Simulation summary

Rhenium substituting for gallium (Re_Ga) in gallium nitride (GaN) (charge state +2, S = 1, approximately C_3v symmetry) was studied in DD-PBE0 on HSE06 geometries, where its integrated spin density summed over all Ga sites equals 0.18 electrons, its integrated spin density summed over all N sites equals 0.47 electrons and its integrated spin density summed over all Re sites equals 1.34 electrons.
layered hexagonal (held flat) AlN with Nd on 4.17% of the cation sites (stress-free, one quasi-random Al46Nd2N48 cell) was studied in r2SCAN (remark: the same calculation in HSE06 missed its lab check; 4f levels left out), where its calculated energy band gap (counting any defect levels) equals 3.6 eV.
tantalum trisulfide (TaS3) in C2/m (structure optimized with r2SCAN, axes chosen so that a > c > b) was studied in r2SCAN (remark: without dispersion, so weakly bound layers or chains may lie too far apart), where its average carrier speed at the Fermi level equals 5.67 ×10⁵ m/s.
Randomly distributed Co_Ru substitutional defects in ruthenium (Ru) in P6_3/mmc (defect-to-lattice-site ratio 12.0:100, initial spin moments aligned parallel) was studied in r²SCAN on PBEsol geometries (remark: this functional tends to overestimate metals' moments), where its DOS at EF equals 0.85 states/(eV atom).
Within rev-vdW-DF2, the elementary step *SiF2N(CH3)2 → *SiFN(CH3)2 + *F on the Si/Ti-terminated (131) facet of TiSi2 (C54 structure, a < b < c) (remark: this method missed its lab check) is found to have an activation energy from the adsorbed reactant of 0.07 eV.
Within ωB97X-D3(BJ), gaseous Al(CH3O)2Cl is found to have a μ of 0.19 D.
Ta5 cluster adsorbed on clean RuAl(110) (lowest-energy isomer identified, without surface reaction) was studied in RPBE (remark: the same calculation in r2SCAN+rVV10 missed its lab check), where its energy released per atom when isolated adatoms aggregate into the cluster (positive if exothermic) equals 0.00 eV, its energy to remove one atom from the cluster as an isolated adatom equals 0.18 eV, its excess energy per atom relative to the bulk metal equals 0.76 eV, its cluster binding energy per atom with respect to atoms in vacuum (> 0 if bound) equals 6.72 eV and its fragmentation energy, N → 3 + 2 atoms, both fragments adsorbed equals 0.90 eV.
an O vacancy near the interface of amorphous HfO2 on amorphous Al2O3 (5.0 Å into the amorphous Al2O3 from interface 1) was studied in TASK (remark: one site in one model; a metastable level in HSE06; includes a wider rearrangement of the stack; an unsure charge correction; the same calculation in HSE06 missed its lab check), where its E(+1/0) − EV, with EV of amorphous HfO2 equals 2.56 eV.
Within r²SCAN+rVV10, an N atom (in C4H12NO3Si; bonded to 2 C and Si) of the adsorbed product of the step O-SiH2(NEt2)* + O3 → O-SiH2(NEtCHMe-OOOH)* (earlier: SiH2(NEt2)2 binds at O-H and loses NEt2 as HNEt2) on α-cristobalite SiO2(101) with 4.9 single silanols per nm² (coverage 0.61 per nm²) (remark: the product may have lower forms) is found to have a shortest N–C bond length of 1.42 Å, a longest N–C bond length of 1.47 Å, a r(N-Si) of 1.73 Å and a z coordinate relative to the highest non-hydrogen atom of the slab without adsorbate of 2.6 Å.
An O atom (neighbours Ga at 1.84 Å (which has 4 O), Zn at 2.00 Å (4 O), Zn at 2.07 Å (3 O), Zn at 2.28 Å (4 O); 2.63 Å from the defect) at interstitial H (charge -1; as H on metal; nearest metals Zn at 1.7 Å, Zn at 1.7 Å, In at 3.2 Å, In at 3.2 Å and Zn at 3.5 Å) in amorphous InGaZnO_x (In/Ga/Zn molar ratio 2/1/2) was studied in r²SCAN ΔSCF (remark: not checked against measurements; a learned potential made the glass; usually not the lowest form at this charge; without the cell's charged background, about 0.2 eV higher per unit of positive charge), where its O 1s core-level binding energy shift relative to the O average in the defect-free film equals -0.40 eV.
Within DD-r²SCAN + one-dimensional multiphonon theory with HSE06 coupling, sulfur substituting for oxygen next to an oxygen-site vacancy (S_O–V_O) in β-gallium oxide in C2/m (3-fold Ga-coordinated O site (mean distance 1.91 Å) and 3-fold Ga-coordinated O site (mean distance 1.87 Å), total magnetic moment 1 μB for q = +1 and 0 μB for q = 0, metastable configuration for q = +1) (remark: one charge is never the lowest (negative U); other routes probably dominate; such values missed their lab check badly, and real capture can be far faster) is found to have an electron capture cross section by direct multiphonon emission at 300 K for the defect in charge state +1 of 7e-17 cm².
Within r²SCAN+rVV10, a CaTiO3-based perovskite alloy with 1 Bi on the Ca sublattice and 1 Sc on the Ti sublattice per 8 formula units (one quasirandom arrangement, vanishing stress tensor, sp. gr. P1, pseudocubic directions labeled so that a ≤ b ≤ c) (remark: not checked against measurements; the perovskite cell's tilts and polarity may come from its cation order; functionals disagree on how polar it is; the cell is polar, so this may be a frozen ferroelectric's response; includes local shifts around the defects) is found to have an ionic polarization calculated from formal charges of 13.0 μC/cm2.
Within r²SCAN+rVV10, the band of the rock of CH3 bonded to Si (mixed with the antisymmetric Si-C stretch of CH3 bonded to Si; the 3rd highest in wavenumber of 3 such; 3 modes per cell) at the reacting site after the step SiMe3(NMe2) → SiMe3* + NMe2* on bare GaAs(110) (1.4 nm² supercell) (remark: the product may have lower forms) is found to have a contribution of the assigned motion to the band of 66 %.
Within LDA, a (001)-oriented rock-salt MgO/ZnO superlattice (repeat unit of 1 then 1 cation planes, zero applied stress, space group P4/mmm, axes a ≤ b of the pseudocubic cell) (remark: the same calculation in PBEsol on the r2SCAN+rVV10 structure missed its lab check) is found to have an aa component of the electronic dielectric tensor of 4.14, a high-frequency dielectric constant along b of 4.14 and a high-frequency dielectric constant along c of 4.15.
the gas-phase protonolysis TS for Rh(NH2)F5 + NH3 → Rh(NH2)2F4 + HF (reaction path with 2S+1 = 2) was studied in ωB97X-D3(BJ), where its magnitude of the imaginary vibrational frequency equals 325 cm-1, its Hirshfeld partial charge summed over the first reactant's atoms equals -0.23 e and its spin density summed over the first reactant's atoms equals 1.01.
H3PO4-promoted cleavage of the Si-O bond of SiF3-OPO(OH)2 by water in aqueous solution (cluster model of phosphosilicate glass) (1 M etchant, 3 more waters treated explicitly, associative channel) was studied in r²SCAN-D4/SMD//B3LYP-D4 (remark: this method missed its lab check; the change with temperature is unreliable), where its log10 of the pseudo-first-order Eyring rate constant per bond in s⁻¹ at 80 °C and 1 mol/L etchant equals 7.7 and its log10 of the pseudo-first-order Eyring rate constant per bond in s⁻¹ at 160 °C and 1 mol/L etchant equals 8.5.